Task: estimate the HSE06 hybrid DFT result for a defect pair of a silicon substitutional on zirconium and an oxygen vacancy in monoclinic zirconium(IV) oxide (charge -1, spin 1/2, on the O site with 3 Zr at a mean 2.09 Å, about C1 symmetry, nucleus: Zr with 6 O at 2.03 to 2.20 Å, 3.45 Å from the atom with the most spin).
Answer: ⁹¹Zr nuclear quadrupole coupling constant (NQCC) -67.8 MHz, asymmetry parameter η 0.46, net spin within the atom's Voronoi cell 0.037 electrons, spin-up minus spin-down s occupation in the atom's PAW sphere 0.004 electrons, p-orbital spin population in the atom's PAW sphere 0.001 electrons and d contribution to the site's PAW-sphere spin magnetisation 0.016 electrons

Q: What does r2SCAN on HSE06 geometries give for a defect pair of a lanthanum substitutional on hafnium and an yttrium substitutional on hafnium in hafnium zirconate (HfZrO₄) (Pc, No. 7) (polar orthorhombic phase, Hf and Zr in alternate (001) planes, charge -1, spin 1/2, about C1 symmetry, nucleus: Zr with 7 O at 2.03 to 2.28 Å, 2.07 Å from the atom with the most spin) (remark: this charge is never the stable one)?
A: The ⁹¹Zr nuclear quadrupole coupling constant (NQCC) is -16.5 MHz and the net spin within the atom's Voronoi cell is -0.013 electrons.